- strontium nickel silicide SrNi2Si (P63/mmc, #194): r²SCAN+rVV10 crystal density 5.35 g/cm^3, energy above the convex hull of competing phases 11 meV per atom, E_coh per atom 4.63 eV atom⁻¹, Fermi-level density of states 0.57 per eV per atom
- barium calcium zirconium oxide Ba4CaZr5O15 (P4/mmm, #123): r²SCAN crystal density 5.82 g/cm^3, energy above the convex hull of competing phases 40 meV per atom, E_coh per atom 6.81 eV atom⁻¹
- chalcopyrite silver gallium selenide: r²SCAN+rVV10 crystal density 5.68 g/cm^3, energy above the convex hull of competing phases -29 meV per atom, E_coh per atom 3.40 eV atom⁻¹; vs experiment: density 5.84 g/cm³ (chalcopyrite, X-ray), cohesive energy 3.651 eV per atom (mass spectrometry)
- Li-Mg-In compound Li5MgIn2 (R-3m, #166): r²SCAN crystal density 3.25 g/cm^3, energy above the convex hull of competing phases 6 meV per atom, E_coh per atom 2.09 eV atom⁻¹, Fermi-level density of states 0.32 per eV per atom